Q: What does CCSD(T)//ωB97X-D3(BJ) give for the polar dissociation of an isolated AlH3(CO) molecule to AlH2(CO)⁺ and H⁻ by electron impact (remark: not checked against measurements)?
A: The 0 K thermochemical threshold energy is 9.38 eV.

Q: What does PW6B95-D3(BJ)//ωB97X-D3(BJ) give for the protolysis reaction TiF4(g) + (CH3)2NNH2(g) → Ti(CH3N(CH3)NH)F3(g) + HF(g) (remark: the same calculation in ωB97M-V missed its lab check on transition metals' reaction enthalpies)?
A: The enthalpy change from reactants to products at 298 K is 30.0 kJ mol⁻¹.

Task: estimate the transition-state theory on ωB97M(2)//PBE0-D3(BJ) result for the gas-phase reaction Co(iPr-amd)3 + H2O → Co(OH)(iPr-amd)2 + HiPr-amd (iPr-amd: N,N'-diisopropylacetamidinato) (remark: not checked against measurements; the saddle lies below the separated products; a ground state's spin is unsure; the products need a change of spin; the barrier from the reactants' complex may be much higher).
Answer: log10(k′/s⁻¹), with k′ the pseudo-first-order rate constant at 100 Pa co-reactant and 200 °C -8.5, log10(k′/s⁻¹), with k′ the pseudo-first-order rate constant at 100 Pa co-reactant and 300 °C -6.6 and log10(k′/s⁻¹), with k′ the pseudo-first-order rate constant at 100 Pa co-reactant and 400 °C -5.3

Task: estimate the TASK on r2SCAN+rVV10 geometries result for a w-Al0.67Sc0.33N(0001) capacitor (Al(111) electrodes, shorted, V = 0) (8 cation planes thick, ordered alloy with zigzag chains of the rarer cation, fcc Al strained to fit the film, abrupt single-domain model, with 1 N removed and 1 O added for each outermost cation at its top interface, polarized away from the top interface) (remark: the same calculation in HSE06 missed its lab check).
Answer: electron Schottky barrier height with polarization pointing away from the interface 0.98 eV, electron barrier height for polarization directed toward the interface 1.56 eV, hole Schottky barrier height with polarization pointing away from the interface 3.07 eV and hole injection barrier at the electrode to which the polarization points 2.49 eV

Q: What does r2SCAN+rVV10 give for wurtzite AlN with Be on 8.33% of the cation sites and Ti on 8.33% of the cation sites (stress-free, one quasi-random Al40Be4Ti4N48 cell)?
A: The (Z*_11 + Z*_22)/2 of Al, mean, with axis 3 along c is 2.58 e, the mean Z*_33 of Al (3 ∥ c) is 2.76 e, the (Z*_11 + Z*_22)/2 of Be, mean, with axis 3 along c is 1.81 e, the mean Z*_33 of Be (3 ∥ c) is 2.01 e, the (Z*_11 + Z*_22)/2 of Ti, mean, with axis 3 along c is 3.40 e and the mean Z*_33 of Ti (3 ∥ c) is 3.93 e.

Task: estimate the r2SCAN+rVV10 result for the reaction [C5H5N]H* + HfCl4 → [C5H5N]HfCl3* + HCl at a full inhibitor layer of pyridine (bound by pyridine + H* → C5H6N*; 1.4 per nm²) on amorphous TiO2 with 4.1 OH per nm² (1.46 nm² cell) (remark: not checked against measurements; one patch of a glass that a learned potential made; the reference layer relaxed to a lower form).
Answer: net reaction energy with reactants and products at infinite separation -1.14 eV

Q: What does RPBE on rescaled rev-vdW-DF2 geometries give for the NiSi(111) slab with one Rh atom substituted at the Ni site 1.7 Å below its Ni/Si-terminated surface (axis convention b < a < c) (remark: the same calculation in rev-vdW-DF2 missed its lab check on pure metals)?
A: The substitution energy of Rh for Ni relative to solid Rh and ferromagnetic bulk Ni is -0.55 eV and the energy change on moving the impurity to this site from an equivalent site 4.0 Å below the surface is -0.02 eV.

Task: estimate the transition-state theory on rev-vdW-DF2//r2SCAN+rVV10 result for the reaction O-H* + AlMe2(OiPr) → O-AlMe(OiPr)* + CH4 (first ligand exchange) on a-HfO2 surface, OH coverage 6.7 nm⁻² (1.19 nm² surface cell) (remark: r2SCAN+rVV10 missed its lab check on barriers; one patch of a glass that a learned potential made).
Answer: log10 k (s⁻¹) for barrier crossing from the adsorbed state, 100 °C 2.8, log10 k (s⁻¹) for barrier crossing from the adsorbed state, 200 °C 4.7, log10 k (s⁻¹) for barrier crossing from the adsorbed state, 300 °C 5.9 and log10 k (s⁻¹) for barrier crossing from the adsorbed state, 400 °C 6.8

Task: estimate the ωB97X-D3(BJ) result for the gas-phase ligand exchange HfF4 + Al(CH3)2Cl → HfClF3 + Al(CH3)2F.
Answer: length of the newly formed Hf–Cl bond in the first product 2.34 Å, Mayer bond order between the newly bonded Hf and Cl atoms in the first product 1.08, Hirshfeld charge of Hf in the first product 0.96 e, newly formed Al–F bond distance in product 2 1.67 Å, Mayer's bond order for the new aluminum-fluorine bond in the second-listed product 1.06 and q_Hirshfeld(Al) in product 2 0.65 e

Task: estimate the RPBE on r2SCAN+rVV10 geometries result for Zr on free-standing graphene with an O_4 divacancy (O substituting rim carbons) (remark: the same calculation in r2SCAN+rVV10 missed its lab check).
Answer: transition-state energy for penetration relative to the free atom -3.69 eV and ΔE_TS for passing through the sheet (ref. adatom on pristine sheet) -2.30 eV

Task: estimate the HISS result for a N2_i molecule in a-In-Ga-Zn-O at an In:Ga:Zn atomic ratio of 1:2:1 (relative to N2 gas with E_F at the conduction band minimum, for a void-adjacent site whose q = 0 configuration is molecular N2 with neither N metal-bound) (remark: a learned potential made the glass; not checked against measurements; without dispersion; one site in one model).
Answer: charged-state formation energy (q = 0) 0.92 eV

Task: estimate the PBE0-D3(BJ) result for gaseous ZrCl4(CO).
Answer: shortest Zr-Cl bond length (center to ligand) 2.324 Å, upper end of the range of central Zr to ligand Cl distances 2.341 Å, d(Zr-C), centre to ligand 2.576 Å, intrinsic atomic orbital charge on the central Zr 1.21 e and QTAIM atomic charge q(Zr) at the central atom 2.39 e

Task: estimate the RPBE//rev-vdW-DF2 result for SiCl3F adsorbed on Si-terminated Mo3Si(110) (remark: the same calculation in rev-vdW-DF2 missed its lab check).
Answer: adsorption energy E_ads (negative = bound) 0.27 eV and energy of formation from HF(g), SiH4(g), HCl(g) and H2(g) -2.94 eV

Task: estimate the r2SCAN result for the (111) coherent twin boundary in cubic Al3Sc [Pm-3m, cubic] (remark: not checked against measurements).
Answer: planar fault energy 72.7 mJ/m²

Task: estimate the HSE06 on r2SCAN+rVV10 geometries result for Mg-doped layered hexagonal ZnO (33.3% of cation sites, layers held flat) (pinned to the wurtzite polymorph's (0001) surface mesh, biaxial in-plane strain of +1%, cation disorder from a single Zn32Mg16O48 SQS) (remark: not checked against measurements).
Answer: energy relative to the wurtzite film 184.0 meV per formula unit

Q: What does r2SCAN-D4//ωB97X-D3(BJ) give for the gas-phase reaction Si(CH3)3(OCH3) + cyclo[NHSiH2NHSiH2] → Si(CH3)3(cyclo[NSiH2NHSiH2]) + CH3OH (second reactant: a molecular model of a silazane ring of two Si; surface modeled: silicon nitride) (remark: not checked against measurements; a structure keeps a stray imaginary mode)?
A: The enthalpy change from reactants to products at 298 K is 23.9 kJ mol⁻¹.

Task: estimate the TASK result for interstitial H near the interface of amorphous HfO2 on amorphous In3GaZn2O8 (6.2 Å into the amorphous HfO2 from interface 2, bonded to 1 O at charge +1, bonded to 3 Hf at charge -1) (remark: one site in one model; the H stays a proton, with its electrons on the stack's own atoms; a charge may be bound only by the small cell; the same calculation in HSE06 missed its lab check).
Answer: effective Hubbard correlation energy U of the defect at charge 0 -4.17 eV

Q: What does ωB97M-V//ωB97X-D3(BJ) give for the gas-phase dissociative ionization e⁻ + SiCpH → SiH⁺ + Cp + 2 e⁻ (remark: not checked against measurements)?
A: The 0 K thermochemical threshold energy is 10.86 eV.

Task: estimate the r2SCAN+rVV10 result for an unsupported 12-cation-layer (001) slab cleaved from ferroelectric o-Hf0.5Zr0.5O2 (Pca21) (clean slab, c as the polar axis, Hf layers alternating with Zr layers, sides named by the initial, as-cut polarization) (remark: not checked against measurements; the film left that phase as it relaxed, and what it became depends on the search).
Answer: mean cation q_Bader (cation layer 1 from the +P face) 2.59 e, mean cation q_Bader (cation layer 2 from the +P face) 2.64 e, mean cation q_Bader (cation layer 3 from the +P face) 2.66 e, mean cation q_Bader (cation layer 4 from the +P face) 2.66 e, mean cation q_Bader (cation layer 5 from the +P face) 2.66 e and mean cation q_Bader (cation layer 6 from the +P face) 2.67 e

Q: What does PBE0-D3(BJ)/SMD//B3LYP-D4 with 12 explicit outer waters give for the aqueous equilibrium [Fe(H2O)6]³⁺ + C2H4NO2⁻ ⇌ [Fe(C2H4NO2)(H2O)4]²⁺ + 2 H2O (ligand, in any protonation state: acetohydroxamate) (remark: the same calculation in ωB97M-V/SMD missed its lab check; the method's mean absolute error on like measurements is 2.2 log units)?
A: The lg K for complex formation at 25 °C is 13.0.

Q: What does HSE06 give for a Cl interstitial defect (Cl(i)) in cubic Cu2O [Pn-3m, cubic] (remark: this charge state isn't settled)?
A: The nearest-neighbour Cl–Cu distance, charge state +1 is 2.20 Å.

Task: estimate the HSE06 result for an N atom (bonded to 1 H at 1.02 Å and 3 Ga at 1.95 Å; 1.1 Å into the GaN from the interface at the N face (000-1) of GaN) in a stack of Al2O3 on GaN(0001) (remark: one small model of the interface; the glass has partly ordered).
Answer: ground-state intrinsic atomic orbital (IAO) charge on the nitrogen atom -0.82 e

Q: What does r2SCAN+rVV10 give for TiO2 in the rutile structure with Ca on 1 of the Ti sites and F on 2 of the O sites in 8 formula units (energetically preferred among sampled configurations, mechanically free, P1 structure) (remark: not checked against measurements)?
A: The average Ca–ligand bond length is 2.195 Å, the smallest nearest-neighbor distance around Ca is 2.128 Å, the ECN of Ca is 5.9, the maximum displacement of calcium atoms from their ideal sites is 0.15 Å, the average Ti–ligand bond length is 1.938 Å and the smallest nearest-neighbor distance around Ti is 1.775 Å.

Q: What does RPBE//PBE0-D3(BJ) give for the gas-phase reaction SiH2F2 → SiHF + HF (remark: the same calculation in ωB97M-V missed its lab check on main-group barriers)?
A: The ΔH‡ at 298 K for one step is 326.1 kJ mol⁻¹.